DFT results

Q: What does PBEsol give for BeAg2SiSe4 in I-4, #82?
A: The transverse speed of sound in a polycrystal is 1.923 km/s and the elastic Debye temperature is 230.9 K.

Task: estimate the PBEsol result for the point defect Zn_{Ta} in cubic KTaO3 (1 of 8 replaced).
Answer: substitution energy 11.1 eV

Q: What does HSE06 give for CaZn4Si3 in P4/mmm, #123?
A: The elastic constant C33 is 132.3 GPa, the elastic constant C44 is 56.18 GPa and the Poisson's ratio (Hill average) is 0.264.

Q: What does SOGGA give for Ta5Mo4Fe in P4/mmm, #123?
A: The density of states within about 0.4 eV of the Fermi level is 0.696 states/eV per atom, the spin polarisation near the Fermi level is 6.39 % and the largest spin moment on one atom is 1.028 μB.

Q: What does HSE06 give for the (11-20) surface of LaHfSbO6 in P312 (10.8 Å film)?
A: The calculated smallest direct gap is 4.508 eV.

Q: What does HSE06 give for Y2Ge in P31m?
A: The density of states within about 0.4 eV of the Fermi level is 0.867 states/eV per atom.

Task: estimate the PBEsol result for the (110) face of CaLaPdAu in F-43m, #216 (slab thickness = 5.1 Å).
Answer: work function 2.7 eV

Q: What does PBEsol give for the (101) surface of CoPd4Al5 in P4/mmm (5.8 Å film)?
A: The mean distance to the nearest neighbour is 2.466 Å, the distance between the film's outermost nuclei is 5.291 Å and the shortest distance between two atoms is 2.332 Å.